Simulation summary

Compound  Space group  Functional  Remark  Magnetic moment [μB per atom]
BaCuS3Sc  Cmcm  HSE06 hybrid DFT  -  0.00
CuP2  P21/c  r2SCAN meta-GGA  -  0.00
ErO6Sc3  Ibca  r2SCAN meta-GGA  4f moments left out  0.00
AlO7TaY2  P21  r2SCAN meta-GGA  -  0.00
Pb2PoSe  Fd-3m  r2SCAN+rVV10  -  0.00
BaNbO6Ta  P63  DFT (PBEsol)  -  0.00
InTe  P63/mmc  r2SCAN+rVV10  -  0.00
AgLuSe2  P-421m  r2SCAN meta-GGA  -  0.00
GaTiZr  P63/mmc  r2SCAN meta-GGA  -  0.00
ScAsPo  P4/nmm  r2SCAN+rVV10  -  0.00
ordered Hf0.5Ti0.5O2  Pca21  r2SCAN meta-GGA  -  0.00
I6MgPd  P312  optB86b-vdW  -  0.00
LiSiZn  P-6m2  r2SCAN+rVV10  -  0.00
F5HfK  C2/c  r2SCAN meta-GGA  -  0.00
Al3Re5Sc4  P-6m2  r2SCAN meta-GGA  the magnetic order is undecided  0.09
BaCaBi  I4/mmm  r2SCAN+rVV10  -  0.00